Simulation summary

When Hf1 Pd2 Si4 Zr1 (Pm) is calculated with GGA-PBEsol, the average of the 7 shortest interatomic distances from the Hf site is 2.685 angstrom.